Simulation summary

At the DFT-PBEsol level, a hexagonal niobium disilicide(0001) slab (d_slab = 4.4 Å) shows a surface formation energy of 2.4 J m-2.
According to DFT-PBE, the (001) surface of rock-salt ZnO in Fm-3m (12.8 Å film) has a surface formation energy of 0.6 J m-2.
According to DFT-PBEsol, an anatase titanium dioxide(110) slab in I4₁/amd (d_slab = 6.7 Å) has a surface formation energy of 1.4 J m-2. In the lab, TiO2 (anatase, I41/amd) shows a mean surface energy of 0.74 J/m² (anhydrous surface).
At the DFT (LDA) level, the (10-10) surface of wurtzite MgTe in P63mc (16.0 Å film) (remark: doubtful: it includes the strain energy of another functional's geometry) shows a surface formation energy of 0.4 J m-2.
According to DFT-PBEsol, the (110) surface of thortveitite-type Cd2As2O7 in C2/m (10.9 Å film) has a surface formation energy of 0.5 J m-2.
According to DFT-PBEsol, the (11-20) surface of nickeline (NiAs) in P63/mmc (5.5 Å film) has a surface formation energy of 1.3 J m-2.
At the DFT-r2SCAN level, the (100) surface of NbSiAs in P4/nmm (5.2 Å film) (remark: doubtful: it includes the strain energy of another functional's geometry) shows a surface formation energy of 2.1 J m-2.
At the DFT-PBEsol level, a beta-lithium gallate(100) slab (d_slab = 8.1 Å) shows a surface formation energy of 1.4 J m-2.